First-principles data

- HgCd$_{2}$S$_{3}$ (space group Cc), (13-3)-oriented surface: r2SCAN+rVV10 surface energy per unit area 0.5 J/m^2